First-principles data

Task: estimate the DFT-r2SCAN result for Ag replacing W in hP12-WB2 (site fraction 1/16).
Answer: substitution energy E_sub 3.7 eV

Q: What does rev-vdW-DF2 give for N substituting for S (site 2 of 3) in SnPtS3Te in P3m1 (1 in 12)?
A: The substitution energy E_sub is 3.3 eV.

Task: estimate the r2SCAN+SOC result for Zn replacing Al in trigonal Zr3CuAl3Si2 in P31m (site fraction 1/9).
Answer: substitution energy E_sub 0.4 eV

Q: What does MACE-MPA-0 (machine-learned potential) give for In replacing Pb in hexagonal PbS in P63/mmc (site fraction 1/18)?
A: The substitution energy E_sub is 0.2 eV.

Q: What does DFT-r2SCAN give for Nb replacing Ta in tetragonal TiTaIr2 in P4/mmm (site fraction 1/8)?
A: The substitution energy E_sub is 0.0 eV.

Q: What does DFT (LDA) give for Ga replacing In (site 1 of 2) in monoclinic In4BSb5 in Cm (site fraction 1/12) (remark: doubtful: it includes the strain energy of another functional's geometry)?
A: The substitution energy E_sub is -0.1 eV.

Task: estimate the PET-OMat-S+D3(BJ) (machine-learned potential) result for Sn replacing Sb in monoclinic Ga3PAsSb in P21 (site fraction 1/8).
Answer: substitution energy E_sub 0.6 eV

Q: What does PET-OMAD-S (machine-learned potential) give for Sc replacing Nb in tetragonal Nb2Pd9Bi in P4/mmm (site fraction 1/4)?
A: The substitution energy E_sub is -2.5 eV.

Task: estimate the DFT-HSE06 result for Cu replacing Ni in trigonal Ni2In3 in P-3m1 (site fraction 1/12) (remark: doubtful: it includes the strain energy of another functional's geometry).
Answer: substitution energy E_sub 0.4 eV

Q: What does DFT (LDA) give for Cd replacing In (site 1 of 5) in triclinic In5Ga3Te2Se6 in P1 (site fraction 1/10) (remark: doubtful: it includes the strain energy of another functional's geometry)?
A: The substitution energy E_sub is 0.7 eV.

Q: What does r2SCAN+rVV10 give for Ti replacing Hf in tetragonal HfSe in I41md (site fraction 1/18) (remark: doubtful: it includes the strain energy of another functional's geometry)?
A: The substitution energy E_sub is 0.1 eV.

Q: What does DFT-r2SCAN give for As replacing S in tetragonal UOS in P4/nmm (site fraction 1/8)?
A: The substitution energy E_sub is 2.5 eV.

Q: What does DFT-PBEsol give for Hg replacing Zn (site 4 of 4) in monoclinic MgZn2O3 in Pm (site fraction 1/16)?
A: The substitution energy E_sub is 2.7 eV.

Q: What does rVV10 give for Al substituting for Mn in MnTe2 in Cmcm (1 in 8)?
A: The substitution energy E_sub is 0.3 eV.

Task: estimate the MACE-MPA-0 (machine-learned potential) result for Ga replacing Cd (site 2 of 2) in monoclinic MgCd2Te3 in Cc (site fraction 1/12).
Answer: substitution energy E_sub 0.8 eV

Q: What does OFR2 give for K replacing Ca in monoclinic CaScAuSe3 in P21/m (site fraction 1/4) (remark: doubtful: it includes the strain energy of another functional's geometry)?
A: The substitution energy E_sub is 1.9 eV.